DFT results

amorphous In-Ga-Zn oxide (In:Ga:Zn = 1:3:2), O atom (bonded to 1 Ga and 2 Zn; 3.58 Å from the defect) at an O vacancy holding two H (charge +2; as one H on metal and a hydroxyl; the missing O was bonded to 2 In and 1 Ga; nearest metals Ga at 1.9 Å, In at 2.1 Å, In at 2.2 Å, Ga at 3.2 Å and Ga at 3.2 Å) | DFT (r2SCAN) (remark: not checked against measurements; a learned potential made the glass; without the cell's charged background, about 0.2 eV higher per unit of positive charge; with the core hole its sign may differ) | ΔEB(O 1s, initial state) with respect to the pristine-film O average: 0.27 eV | initial-state contribution to the O 1s binding energy shift, referenced to the same atom with no defect present: 0.69 eV
ZrO₂ (polar orthorhombic Pca2₁) doped with Sr on 3.12% of the cation sublattice and charge-balanced by vacancies on 1.56% of O sites, single-domain (111) epitaxial film at -3% in-plane biaxial strain, single Zr₃₁SrO₆₃ SQS, 1 ∥ long axis, 3 ∥ polarization defined relative to the fluorite phase | DFT (r2SCAN) (remark: not checked against measurements) | piezoelectric constant e33: -2.61 C m⁻² | piezoelectric constant e31: -1.31 C m⁻² | piezoelectric constant e32: -2.61 C m⁻² | piezoelectric constant e15: -0.16 C m⁻² | piezoelectric constant e24: 0.76 C m⁻²